Calculated properties

formula  symmetry  case  functional  remark  isotropic ¹⁷⁷Hf hyperfine coupling a [MHz]  axial ¹⁷⁷Hf hyperfine coupling b (A∥ = a + 2b) [MHz]
monoclinic HfO2  P21/c  S on O's site, charge +1, spin 1/2, on the O site with 3 Hf at a mean 2.08 Å, about C1 symmetry, nucleus: Hf with 6 O at 2.05 to 2.25 Å and 1 S at 2.43 Å, 2.43 Å from the atom with the most spin  DD-PBE0 on HSE06 geometries  this charge is never the stable one; the isotropic part lacks core polarization  8.07  3.11